Simulation summary

Calculations on triclinic Ag₈BAs₇Se₁₆ [P1̄] with r²SCANh yield a ΔHf of -0.06 eV atom⁻¹. Calculations on LiCa2Pd3 [R-3m] with r2SCAN meta-GGA yield a ΔHf of -0.64 eV atom⁻¹. With DFT (PBEsol), we obtain for orthorhombic ordered Hf₀.₅Zr₀.₅Ge₂ [Amm2] a ΔHf of -0.63 eV atom⁻¹. Calculations on orthorhombic Ba₂Si₅N₈ [Pmn2₁] with r²SCAN+rVV10 yield a ΔHf of -1.44 eV atom⁻¹. With DFT (PBEsol), we obtain for orthorhombic YGe₃ [Cmcm] a ΔHf of -0.54 eV atom⁻¹. Calculations on orthorhombic PaOs [Cmcm] with r2SCAN meta-GGA yield a ΔHf of -0.49 eV atom⁻¹. With r²SCAN+rVV10, we obtain for Li2SrI4 [Pnma] a ΔHf of -1.59 eV atom⁻¹. With r2SCAN meta-GGA, we obtain for Nb2W3Mo2 [I4/mmm] a ΔHf of -0.07 eV atom⁻¹.